Calculated properties

LiBeP (space group P4/nmm), element: P / r2SCAN-L / change of ³¹P's mean shielding with volume -3.79 ppm per % / max. ³¹P CSA span Ω 100 ppm